Calculated properties

compound	system	method	result
H-covered 4H-SiC(11-20)	neutral Ge atom on Si's site, 1.07 nm² cell	r²SCAN+rVV10	mean length of the Ge atom's bonds to the host (in the top atomic layer) 1.96 Å; mean length of the Ge atom's bonds to the host (in the second atomic layer) 1.96 Å; mean length of the Ge atom's bonds to the host (in the third atomic layer) 1.96 Å; mean length of the Ge atom's bonds to the host (in the fourth atomic layer) 1.96 Å; mean length of the Ge atom's bonds to the host (in the fifth atomic layer) 1.96 Å
Si(001)-(2×1)-Cl surface	neutral Ge atom on Si's site, A = 2.36 nm² per surface cell	r²SCAN+rVV10	mean bond length ⟨d(Ge–host)⟩ for Ge at a site in the 6th atomic layer 2.39 Å; mean length of the Ge atom's bonds to the host (in the ninth atomic layer) 2.39 Å